crystal	space group	case	theory	remark	result
Pd$_{13}$W$_{3}$	Amm2	$\mathrm{Hf_{W}}$ center (next to 11 Pd and 1 W), 1 in every 6 substituted	TM	-	density of states within about 0.4 eV of the Fermi energy 0.743 states/eV per atom
CuAgYCa	F$\bar{4}$3m	$\mathrm{Pb_{Ag}}$ center, 1 in every 8 substituted	r2SCAN	-	density of states within about 0.4 eV of the Fermi energy 0.638 states/eV per atom
WTa$_{2}$Hf$_{2}$C$_{5}$	R$\bar{3}$m	neutral $\mathrm{V_{C}}$ center (next to 3 Ta and 3 W), cell size N$_{atoms}$ = 40	v2-sregTM	-	density of states within about 0.4 eV of the Fermi energy 0.271 states/eV per atom
YPdZnGe2	I-4m2	Si substituting for Ge, 1 in 10	HSE12s	-	density of states within about 0.4 eV of the Fermi energy 0.180 states/eV per atom
TiTa$_{3}$C$_{4}$	I4/mmm	$\mathrm{Zr_{Ti}}$ center, 1 in every 4 substituted	PBEsol	-	density of states within about 0.4 eV of the Fermi energy 0.309 states/eV per atom
SnCu$_{4}$Au	F$\bar{4}$3m	$\mathrm{Ga_{Sn}}$ center, 1 in every 4 substituted	PBEsol	-	density of states within about 0.4 eV of the Fermi energy 0.370 states/eV per atom
TaSi$_{2}$	P3$_{1}$12	$\mathrm{Nb_{Si}}$ center, 1 in every 18 substituted	SCAN+rVV10	-	density of states within about 0.4 eV of the Fermi energy 0.322 states/eV per atom
Ti2MnIr2CoAl2	P-4m2	neutral Ti vacancy, 32-atom cell	PBEsol	-	density of states within about 0.4 eV of the Fermi energy 0.528 states/eV per atom; spin polarization P close to the Fermi level -31.63 %; net μ$_{spin}$ per cell 3.643 Bohr magnetons; maximum spin magnetic moment on a single atom 2.332 Bohr magnetons
VNb$_{4}$C$_{5}$	C2/m	$\mathrm{Si_{C}}$ center (next to 4 Nb and 2 V), 1 in every 15 substituted	HSE06	-	density of states within about 0.4 eV of the Fermi energy 0.274 states/eV per atom
eta-Cu$_{3}$Ti$_{3}$O	-	-	optPBE-vdW	-	density of states within about 0.4 eV of the Fermi energy 0.926 states/eV per atom
Ag$_{2}$Pt$_{7}$	P$\bar{3}$1m	$\mathrm{Pd_{Pt}}$ center (next to 6 Ag and 6 Pt), 1 in every 21 substituted	r2SCAN	-	density of states within about 0.4 eV of the Fermi energy 1.015 states/eV per atom
Zn$_{3}$CuRh$_{4}$	I4/mmm	neutral $\mathrm{Rh_{Zn}}$ center (site 2 of 2), cell size N$_{atoms}$ = 32	BEEF-vdW	-	density of states within about 0.4 eV of the Fermi energy 1.075 states/eV per atom
In3Ga3S8	Imm2	neutral In vacancy (6-fold site), 28-atom cell	PBEsol	-	density of states within about 0.4 eV of the Fermi energy 0.105 states/eV per atom
Hf$_{4}$Se$_{5}$Te$_{3}$	P3m1	$\mathrm{Sb_{Se}}$ center (site 3 of 5), 1 in every 15 substituted	OFR2	doubtful: the average over energy may be far from the value at the Fermi level itself, and can even change the other way	density of states within about 0.4 eV of the Fermi energy 0.226 states/eV per atom
MoTa	I4/mmm	-	HSE06	-	density of states within about 0.4 eV of the Fermi energy 0.536 states/eV per atom
Ru$_{2}$MoZr$_{3}$Si$_{3}$	Cm	$\mathrm{Hf_{Zr}}$ center (site 1 of 2), 1 in every 9 substituted	HSEsol	-	density of states within about 0.4 eV of the Fermi energy 0.222 states/eV per atom
Cu$_{3}$AgPt	I4mm	neutral $\mathrm{H_{i}}$ center, cell size N$_{atoms}$ = 25	TM	doubtful	density of states within about 0.4 eV of the Fermi energy 0.366 states/eV per atom
fcc Rh	-	neutral $\mathrm{H_{i}}$ center, cell size N$_{atoms}$ = 27	r2SCAN+rVV10	-	density of states within about 0.4 eV of the Fermi energy 1.324 states/eV per atom
YbAl2Ge2	P-3m1	neutral Al-on-Yb antisite, 30-atom cell	HSE06	-	density of states within about 0.4 eV of the Fermi energy 0.154 states/eV per atom
TaZr$_{5}$Ge$_{4}$	P4/m	neutral $\mathrm{Ge_{i}}$ center, cell size N$_{atoms}$ = 30	r2SCAN	-	density of states within about 0.4 eV of the Fermi energy 0.486 states/eV per atom
L12 Pt$_{3}$Ti	-	$\mathrm{Co_{Ti}}$ center, 1 in every 8 substituted	PBEsol	doubtful	density of states within about 0.4 eV of the Fermi energy 0.584 states/eV per atom
Pt$_{2}$Hf$_{2}$Sc	P4/mbm	neutral $\mathrm{V_{Sc}}$ center, cell size N$_{atoms}$ = 30	LDA	-	density of states within about 0.4 eV of the Fermi energy 0.874 states/eV per atom
Nb$_{2}$PdS$_{6}$	C2/m	-	r2SCAN+D3(BJ)	-	density of states within about 0.4 eV of the Fermi energy 0.135 states/eV per atom
Fe$_{2}$Mn$_{3}$Si$_{3}$	P6$_{3}$/mcm	$\mathrm{Bi_{Si}}$ center, 16.7% Bi-doped	r2SCAN	-	density of states within about 0.4 eV of the Fermi energy 0.476 states/eV per atom; spin polarization P close to the Fermi level -33.67 %; net μ$_{spin}$ per cell 27.88 Bohr magnetons; maximum spin magnetic moment on a single atom 3.717 Bohr magnetons
Ta$_{2}$TiHfGe$_{2}$	I4mm	$\mathrm{Pb_{Ta}}$ center, 1 in every 10 substituted	HSE06	-	density of states within about 0.4 eV of the Fermi energy 0.368 states/eV per atom
Cu$_{2}$Co$_{3}$Y	P6/mmm	neutral $\mathrm{B_{i}}$ center, cell size N$_{atoms}$ = 36	r2SCAN	-	density of states within about 0.4 eV of the Fermi energy 0.609 states/eV per atom; spin polarization P close to the Fermi level -38.83 %; net μ$_{spin}$ per cell 24.42 Bohr magnetons; maximum spin magnetic moment on a single atom 1.786 Bohr magnetons
gamma-Ti$_{3}$O$_{5}$	-	$\mathrm{N_{O}}$ center (site 1 of 3), 1 in every 20 substituted	r2SCAN	-	density of states within about 0.4 eV of the Fermi energy 0.587 states/eV per atom
GaTi$_{4}$C$_{2}$Se	P$\bar{6}$m2	$\mathrm{Zr_{Ti}}$ center (site 2 of 2), 1 in every 16 substituted	mBEEF	-	density of states within about 0.4 eV of the Fermi energy 0.325 states/eV per atom
HfSc$_{3}$C$_{2}$Sb$_{2}$	P3m1	$\mathrm{Zr_{Sc}}$ center (site 2 of 3), 1 in every 12 substituted	r2SCAN	-	density of states within about 0.4 eV of the Fermi energy 0.442 states/eV per atom
Pd$_{2}$Pt$_{3}$Co$_{5}$	P4/mmm	-	HSE06	-	density of states within about 0.4 eV of the Fermi energy 0.446 states/eV per atom; spin polarization P close to the Fermi level -50.69 %; maximum spin magnetic moment on a single atom 2.423 Bohr magnetons
Al$_{2}$PdPt$_{2}$MnTi$_{2}$	P$\bar{4}$m2	-	HISS	-	density of states within about 0.4 eV of the Fermi energy 0.309 states/eV per atom
AgWSr$_{2}$O$_{6}$	C2/m	neutral $\mathrm{V_{Sr}}$ center, cell size N$_{atoms}$ = 30	HSE06	doubtful: a missing or small moment may come from starting with too little spin, or none	density of states within about 0.4 eV of the Fermi energy 0.093 states/eV per atom